A C atom (in C8H26N4Zr; bonded to 3 H and N; one of 8 alike) of reacted Zr(NMe2)4 (turned into C8H26N4Zr (with H2 from the slab, on O)) on HfO2(001) (monoclinic, hydroxylated, bridging OH at 7.6 nm⁻²) (adsorbed at a surface density of 0.95 × 10¹⁴ per cm²) was studied in HSE06 ΔSCF on r²SCAN+rVV10 geometries (remark: its lab check passed, but had no case like this; other products may be lower), where its C 1s binding energy (referenced to the vacuum level of the adsorbate-free surface, calibrated to one measured line) equals 291.34 eV.

A C atom (bonded to 2 H and 2 C; one of 2 alike) of intact adsorbed Ru(EtCp)2 on adsorbate-free Cu (100) facet (adsorbed at a surface density of 0.99 × 10¹⁴ per cm²) was studied in PBEsol ΔSCF on r²SCAN+rVV10 geometries (remark: its lab check passed, but had no case like this; partly dissociated, with a bond stretched by over 18%), where its E_B(C 1s) (E_F = 0, calibrated to one experimental line) equals 285.06 eV.

A C atom (in C3H9O4Si; bonded to 3 H and O) of the adsorbed product of the step O-SiHMe(OEt)* + O3 → O-SiH(OEt)(OOOMe)* (earlier: SiHMe(OEt)2 binds at O-H and loses OEt as EtOH) on (101) face of alpha-cristobalite SiO2 carrying 4.9 hydroxyls per square nanometre as single silanols (adsorbed at a surface density of 0.61 × 10¹⁴ per cm²) was studied in r²SCAN ΔSCF on r²SCAN+rVV10 geometries (remark: its lab check passed, but had no case like this; the product may have lower forms), where its C 1s binding energy (referenced to the vacuum level of the adsorbate-free surface, calibrated to one measured line) equals 291.90 eV.

Within HSE06 ΔSCF on r²SCAN+rVV10 geometries, a C atom (bonded to H and 2 C; one of 5 alike) of intact adsorbed PhSH on ZrO2(-111) (monoclinic, hydroxylated, bridging OH at 4.5 nm⁻²) (adsorbed at a surface density of 0.75 × 10¹⁴ per cm²) (remark: its lab check passed, but had no case like this; at best metastable, as a reacted form is lower) is found to have a C 1s binding energy (referenced to the vacuum level of the adsorbate-free surface, calibrated to one measured line) of 289.75 eV.

A C atom (in a molecule with no bond to the surface; bonded to 2 H and 2 C) of intact adsorbed (2,4-dimethylpentadienyl)(ethylcyclopentadienyl)ruthenium on β-Si3N4(0001) termination carrying 6.0 NH2 + 6.0 NH per nm² (adsorbed at a surface density of 0.67 × 10¹⁴ per cm²) was studied in PBEsol ΔSCF on r²SCAN+rVV10 geometries (remark: its lab check passed, but had no case like this), where its C 1s binding energy (referenced to the vacuum level of the adsorbate-free surface, calibrated to one measured line) equals 289.82 eV.

Within HSE06 ΔSCF on r²SCAN+rVV10 geometries, a C atom (in C2H5Ga; bonded to 2 H, C and Ga) of the adsorbed product of the step O-H* + O-GaEt2* → (O)2GaEt* + C2H6 (earlier: GaEt3 binds at O-H and loses Et as C2H6) on hydroxylated α-Al2O3(0001) slab carrying 15.3 bridging OH groups per square nanometer of surface (adsorbed at a surface density of 0.73 × 10¹⁴ per cm²) (remark: its lab check passed, but had no case like this; the product may have lower forms) is found to have a C 1s binding energy (referenced to the vacuum level of the adsorbate-free surface, calibrated to one measured line) of 288.41 eV.